DFT results

Within r2SCAN, a (110) surface slab of MgZr2Pt (about 12 Å thick, with Ca for the outermost Mg) is found to have a work function φ of 3.20 eV.